Relaxed structures from a DFT study of WO2 adsorbed on Si-terminated tetragonal WSi2(112) precovered with 12.1 O per nm²

They can include metastable forms and reference structures, such as a clean host or a free molecule. Learned potentials proposed many of the starting structures, and made any amorphous part.

A slab (O17Si60W25), relaxed in rev-vdW-DF2 with the first 48 atoms held:
102
Lattice="12.8777 0 0 -3.2607 9.6582 0 0 0 22.5" pbc="T T F"
Si 3.079 3.092 6
Si 9.518 3.092 6
Si -0.154 6.311 6
Si 6.285 6.311 6
Si 3.051 9.531 6
Si 9.49 9.531 6
Si 5.51 2.3 6.67
Si 11.949 2.3 6.67
Si 2.276 5.519 6.67
Si 8.715 5.519 6.67
Si -0.957 8.739 6.67
Si 5.482 8.739 6.67
W 1.479 1.485 7.322
W 7.918 1.485 7.322
W 4.685 4.705 7.322
W 11.124 4.705 7.322
W 1.451 7.924 7.322
W 7.89 7.924 7.322
Si 3.887 0.671 7.973
Si 10.326 0.671 7.973
Si 0.654 3.89 7.973
Si 7.093 3.89 7.973
Si 3.86 7.109 7.973
Si 10.299 7.109 7.973
Si 3.085 3.098 8.643
Si 9.524 3.098 8.643
Si -0.148 6.317 8.643
Si 6.29 6.317 8.643
Si 3.057 9.537 8.643
Si 9.496 9.537 8.643
W 5.493 2.283 9.294
W 11.932 2.283 9.294
W 2.26 5.503 9.294
W 8.699 5.503 9.294
W -0.973 8.722 9.294
W 5.465 8.722 9.294
Si 1.462 1.468 9.946
Si 7.901 1.468 9.946
Si 4.668 4.688 9.946
Si 11.107 4.688 9.946
Si 1.435 7.907 9.946
Si 7.874 7.907 9.946
Si 3.893 0.676 10.616
Si 10.332 0.676 10.616
Si 0.66 3.896 10.616
Si 7.099 3.896 10.616
Si 3.866 7.115 10.616
Si 10.304 7.115 10.616
W 3.072 3.1 11.211
W 9.534 3.08 11.195
W -0.157 6.314 11.189
W 3.053 9.536 11.203
W 9.492 9.522 11.235
W 6.267 6.317 11.327
Si 5.561 2.318 11.92
Si 11.872 2.241 12.024
Si 8.776 5.476 11.973
Si -0.952 8.791 12.029
Si 5.402 8.771 12.02
Si 2.178 5.502 12.084
Si 11.252 4.721 12.533
Si 1.514 8.04 12.549
Si 1.562 1.522 12.554
Si 8.058 1.534 12.58
Si 4.688 4.693 12.652
Si 8.025 7.952 12.729
W 3.966 0.808 13.164
W 0.619 3.812 13.156
W 7.181 3.875 13.153
W 3.773 7.129 13.194
W 10.427 7.092 13.165
W 10.324 0.601 13.264
Si 6.709 6.207 13.885
O 3.705 2.315 14.474
O -0.475 7.139 14.481
O 5.997 0.776 14.591
O 9.197 3.911 14.61
O 5.412 7.089 14.616
Si -0.685 2.296 14.68
O 12.393 0.624 14.787
Si -2.721 8.943 14.817
Si -0.055 5.507 14.891
Si 0.056 8.726 14.926
Si 9.577 2.268 15.021
Si 4.604 3.554 15.012
Si 10.045 5.321 15.016
Si 2.741 5.774 15.001
Si 2.932 8.798 15.006
Si 6.802 2.203 15.077
Si 5.737 8.755 15.095
W 8.318 7.385 15.446
O -1.352 9.241 15.717
O 3.671 4.667 15.785
O -1.399 5.166 15.821
O 1.319 5.723 15.825
O 1.458 8.564 15.824
O 8.206 1.961 15.924
O 11.008 2.501 15.859
O 4.313 8.932 15.949
O 5.713 2.967 16.081
O 6.949 8.345 16.237
O 9.073 5.962 16.305

A slab (O17Si60W25), relaxed in rev-vdW-DF2 with the first 48 atoms held:
102
Lattice="12.8777 0 0 -3.2607 9.6582 0 0 0 22.5" pbc="T T F"
Si 3.079 3.092 6
Si 9.518 3.092 6
Si -0.154 6.311 6
Si 6.285 6.311 6
Si 3.051 9.531 6
Si 9.49 9.531 6
Si 5.51 2.3 6.67
Si 11.949 2.3 6.67
Si 2.276 5.519 6.67
Si 8.715 5.519 6.67
Si -0.957 8.739 6.67
Si 5.482 8.739 6.67
W 1.479 1.485 7.322
W 7.918 1.485 7.322
W 4.685 4.705 7.322
W 11.124 4.705 7.322
W 1.451 7.924 7.322
W 7.89 7.924 7.322
Si 3.887 0.671 7.973
Si 10.326 0.671 7.973
Si 0.654 3.89 7.973
Si 7.093 3.89 7.973
Si 3.86 7.109 7.973
Si 10.299 7.109 7.973
Si 3.085 3.098 8.643
Si 9.524 3.098 8.643
Si -0.148 6.317 8.643
Si 6.29 6.317 8.643
Si 3.057 9.537 8.643
Si 9.496 9.537 8.643
W 5.493 2.283 9.294
W 11.932 2.283 9.294
W 2.26 5.503 9.294
W 8.699 5.503 9.294
W -0.973 8.722 9.294
W 5.465 8.722 9.294
Si 1.462 1.468 9.946
Si 7.901 1.468 9.946
Si 4.668 4.688 9.946
Si 11.107 4.688 9.946
Si 1.435 7.907 9.946
Si 7.874 7.907 9.946
Si 3.893 0.676 10.616
Si 10.332 0.676 10.616
Si 0.66 3.896 10.616
Si 7.099 3.896 10.616
Si 3.866 7.115 10.616
Si 10.304 7.115 10.616
W 3.1 3.101 11.231
W 9.516 3.102 11.194
W -0.172 6.326 11.195
W 3.049 9.526 11.18
W 6.303 6.32 11.26
W 9.483 9.514 11.254
Si 8.781 5.502 11.94
Si 5.52 2.295 12.033
Si 2.189 5.483 12.035
Si 5.368 8.76 12.004
Si 11.867 2.214 12.085
Si -1.01 8.799 12.108
Si 7.991 1.565 12.518
Si 4.787 4.631 12.52
Si 1.549 7.967 12.544
Si 11.216 4.769 12.56
Si 1.667 1.581 12.682
Si 7.979 7.987 12.73
W 10.196 0.63 13.172
W 4.029 0.653 13.207
W 0.579 3.883 13.158
W 7.187 3.913 13.175
W 3.846 7.027 13.188
W 10.36 7.097 13.274
Si 6.221 6.519 13.767
O 6.023 0.595 14.44
O 9.169 3.87 14.6
O -0.488 7.029 14.556
O 6.886 5.325 14.681
O 3.294 5.875 14.742
Si -0.447 2.321 14.758
Si 9.428 2.21 14.904
Si 5.738 8.754 14.93
Si 6.643 2.129 14.988
Si 2.178 4.686 15.027
Si -0.171 5.404 15.03
Si 0.156 8.58 15.025
Si 2.988 8.644 14.975
Si 3.919 2.279 15.124
Si 9.95 5.276 15.07
O 0.313 0.94 15.219
W 8.452 7.408 15.277
Si -2.62 9.01 15.404
O 10.978 2.179 15.589
O 2.962 3.416 15.766
O 1.593 8.343 15.845
O 8.062 1.945 15.851
O 5.339 2.503 15.95
O -1.538 4.999 15.886
O 4.367 8.814 15.893
O 6.928 8.26 16.03
O 1.092 5.369 16.103
O -1.117 8.958 16.064
O 9.005 5.985 16.311

A slab (O17Si60W25), relaxed in rev-vdW-DF2 with the first 48 atoms held:
102
Lattice="12.8777 0 0 -3.2607 9.6582 0 0 0 22.5" pbc="T T F"
Si 3.079 3.092 6
Si 9.518 3.092 6
Si -0.154 6.311 6
Si 6.285 6.311 6
Si 3.051 9.531 6
Si 9.49 9.531 6
Si 5.51 2.3 6.67
Si 11.949 2.3 6.67
Si 2.276 5.519 6.67
Si 8.715 5.519 6.67
Si -0.957 8.739 6.67
Si 5.482 8.739 6.67
W 1.479 1.485 7.322
W 7.918 1.485 7.322
W 4.685 4.705 7.322
W 11.124 4.705 7.322
W 1.451 7.924 7.322
W 7.89 7.924 7.322
Si 3.887 0.671 7.973
Si 10.326 0.671 7.973
Si 0.654 3.89 7.973
Si 7.093 3.89 7.973
Si 3.86 7.109 7.973
Si 10.299 7.109 7.973
Si 3.085 3.098 8.643
Si 9.524 3.098 8.643
Si -0.148 6.317 8.643
Si 6.29 6.317 8.643
Si 3.057 9.537 8.643
Si 9.496 9.537 8.643
W 5.493 2.283 9.294
W 11.932 2.283 9.294
W 2.26 5.503 9.294
W 8.699 5.503 9.294
W -0.973 8.722 9.294
W 5.465 8.722 9.294
Si 1.462 1.468 9.946
Si 7.901 1.468 9.946
Si 4.668 4.688 9.946
Si 11.107 4.688 9.946
Si 1.435 7.907 9.946
Si 7.874 7.907 9.946
Si 3.893 0.676 10.616
Si 10.332 0.676 10.616
Si 0.66 3.896 10.616
Si 7.099 3.896 10.616
Si 3.866 7.115 10.616
Si 10.304 7.115 10.616
W 9.519 3.081 11.205
W -0.144 6.306 11.199
W 6.278 6.339 11.236
W 3.045 9.53 11.218
W 3.085 3.115 11.267
W 9.474 9.502 11.252
Si 5.449 8.789 11.937
Si 11.926 2.213 12.039
Si 8.762 5.455 11.985
Si -1 8.685 12.03
Si 5.506 2.252 12.099
Si 2.223 5.56 12.062
Si 1.533 1.507 12.537
Si 4.67 4.784 12.537
Si 11.171 4.763 12.537
Si 7.971 1.576 12.572
Si 1.518 7.999 12.563
Si 7.954 7.952 12.689
W 0.627 3.9 13.133
W 3.9 0.632 13.183
W 10.291 0.638 13.243
W 7.131 3.93 13.164
W 10.321 7.049 13.18
W 3.874 7.205 13.221
Si 6.482 6.204 13.741
Si 2.473 3.327 14.505
O 10.393 2.467 14.613
O -0.938 6.959 14.706
O 5.428 6.981 14.736
Si 2.494 5.845 14.779
O 3.465 2.059 14.909
Si 5.179 2.135 14.945
Si 8.786 3.049 14.935
O 6.016 3.478 14.942
Si 8.835 5.697 14.854
Si -0.5 8.641 14.858
O 3.634 8.988 14.886
Si -0.881 3.027 14.967
Si -0.089 5.465 15.002
Si 8.352 0.264 15.124
W 7.278 8.384 15.209
Si 1.988 9.429 15.194
O 3.249 4.483 15.397
O -2.037 9.165 15.37
Si 12.564 0.1 15.466
O -0.286 1.696 15.818
O 8.182 1.757 15.798
O 1.227 6.067 15.822
O -0.969 4.395 15.947
O 9.086 4.386 15.864
O 8.146 6.823 15.903
O 0.752 8.617 15.989
O 5.534 1.101 16.171
O 5.944 9.083 16.316

A slab (O15Si60W24), relaxed in rev-vdW-DF2 with the first 48 atoms held:
99
Lattice="12.8777 0 0 -3.2607 9.6582 0 0 0 22.5" pbc="T T F"
Si 3.079 3.092 6
Si 9.518 3.092 6
Si -0.154 6.311 6
Si 6.285 6.311 6
Si 3.051 9.531 6
Si 9.49 9.531 6
Si 5.51 2.3 6.67
Si 11.949 2.3 6.67
Si 2.276 5.519 6.67
Si 8.715 5.519 6.67
Si -0.957 8.739 6.67
Si 5.482 8.739 6.67
W 1.479 1.485 7.322
W 7.918 1.485 7.322
W 4.685 4.705 7.322
W 11.124 4.705 7.322
W 1.451 7.924 7.322
W 7.89 7.924 7.322
Si 3.887 0.671 7.973
Si 10.326 0.671 7.973
Si 0.654 3.89 7.973
Si 7.093 3.89 7.973
Si 3.86 7.109 7.973
Si 10.299 7.109 7.973
Si 3.085 3.098 8.643
Si 9.524 3.098 8.643
Si -0.148 6.317 8.643
Si 6.29 6.317 8.643
Si 3.057 9.537 8.643
Si 9.496 9.537 8.643
W 5.493 2.283 9.294
W 11.932 2.283 9.294
W 2.26 5.503 9.294
W 8.699 5.503 9.294
W -0.973 8.722 9.294
W 5.465 8.722 9.294
Si 1.462 1.468 9.946
Si 7.901 1.468 9.946
Si 4.668 4.688 9.946
Si 11.107 4.688 9.946
Si 1.435 7.907 9.946
Si 7.874 7.907 9.946
Si 3.893 0.676 10.616
Si 10.332 0.676 10.616
Si 0.66 3.896 10.616
Si 7.099 3.896 10.616
Si 3.866 7.115 10.616
Si 10.304 7.115 10.616
W 3.064 3.098 11.22
W 9.537 3.076 11.205
W -0.159 6.306 11.207
W 3.058 9.531 11.203
W 9.485 9.517 11.25
W 6.257 6.301 11.305
Si 5.566 2.314 11.927
Si 11.882 2.231 12.018
Si 8.768 5.487 11.95
Si -0.937 8.771 12.005
Si 5.4 8.755 12.003
Si 2.176 5.483 12.119
Si 11.258 4.692 12.514
Si 1.547 8.022 12.548
Si 1.552 1.515 12.567
Si 8.037 1.527 12.561
Si 4.694 4.677 12.703
Si 7.983 7.961 12.67
W 3.973 0.776 13.147
W 7.224 3.878 13.147
W 0.6 3.808 13.211
W 3.833 7.143 13.248
W 10.408 7.106 13.161
W 10.313 0.626 13.268
Si 6.745 6.201 13.823
O 3.638 2.25 14.486
O -0.532 7.152 14.504
O 5.952 0.776 14.592
Si -2.71 9.051 14.607
Si 12.111 2.248 14.701
O 9.128 3.938 14.672
Si 5.463 8.777 14.693
O 12.218 0.52 14.84
Si 10.056 5.325 14.79
O 5.588 7.052 14.762
Si -0.114 5.523 14.948
Si 0.023 8.746 14.908
Si 4.474 3.531 14.995
Si 2.63 5.752 14.963
Si 2.887 8.802 15.036
Si 6.751 2.225 15.053
Si 9.531 2.267 15.068
O -1.425 9.319 15.62
O 3.511 4.612 15.764
O -1.534 5.198 15.822
O 1.409 8.579 15.84
O 8.139 1.974 15.933
O 10.956 2.5 15.91
O 1.246 5.807 15.874
O 4.309 8.957 15.924
O 5.648 3.011 16.026
